Bi [#129] by PW91 → average Fermi velocity 11.18 10⁵ m/s
L12 Ni3Ge [Pm-3m], on the lattice of Ni3Mn by MS2 → average Fermi velocity 1.965 10⁵ m/s, maximum local spin moment 0.089 Bohr magnetons
GdYO2 [#160] by r2SCAN+rVV10 → average Fermi velocity 1.942 10⁵ m/s, maximum local spin moment 6.901 Bohr magnetons
LiZn [#221] by GGA-PBE (remark: doubtful) → average Fermi velocity 10.40 10⁵ m/s
InCu2 [P-3m1] by vdW-DF-cx (remark: doubtful) → average Fermi velocity 10.17 10⁵ m/s
Pb2CGe [R3m], +5.4% shear strain between [0001] and [1-100] by SCAN (remark: doubtful) → average Fermi velocity 8.219 10⁵ m/s
CdPbBi2 [#115] by GGA-PBEsol → average Fermi velocity 6.235 10⁵ m/s
In2SbBi [#99], at p = 1.5 GPa by optB86b-vdW (remark: doubtful) → average Fermi velocity 6.708 10⁵ m/s
La3Al [#221] by GGA-PBEsol (remark: doubtful) → average Fermi velocity 3.136 10⁵ m/s
LaSnPd2 [#123] by GGA-PBE (remark: doubtful) → average Fermi velocity 5.269 10⁵ m/s
AgCuSn2 [#156] by GGA-PBE (remark: doubtful) → average Fermi velocity 9.149 10⁵ m/s
MnCoPtNi [#47] by optB88-vdW (remark: doubtful) → average Fermi velocity 2.586 10⁵ m/s
HfIr3 [Pm-3m] by GGA-PBE → average Fermi velocity 4.805 10⁵ m/s, Hill shear modulus 155.2 GPa, aggregate Young's modulus Y (VRH) 392.5 GPa, elastic stiffness c11 412.8 GPa, elastic stiffness c12 210.9 GPa, elastic stiffness c44 207.0 GPa
hexagonal close-packed La, +3% biaxial strain parallel to (0001), zero out-of-plane strain by LDA (remark: doubtful) → average Fermi velocity 3.549 10⁵ m/s
ZrN [P63/mmc], +3% biaxial strain in the (0001) plane by GGA-PBEsol (remark: doubtful) → average Fermi velocity 4.541 10⁵ m/s
MgAg [#166], -4.5% equibiaxial strain in (0001) by GGA-PBEsol (remark: doubtful) → average Fermi velocity 10.65 10⁵ m/s